In2Ga4Te3SSe2 in Cm by optB88-vdW (remark: doubtful: it includes the strain energy of another functional's geometry) => formation energy -0.45 eV/atom
PtPdTe3Se in P3m1, two-dimensional crystal, 3-layer-thick film by HSE06+D3(BJ) (remark: doubtful) => work function 5.40 eV